Mo at the Σ5 (310)[001] symmetric tilt grain boundary in fcc Cu, 1.24 solute atoms per nm² | r2SCAN (remark: this method missed its lab check) | strongest-binding-site segregation energy, relative to the most stable site in bulk Cu (negative if bound): -0.82 eV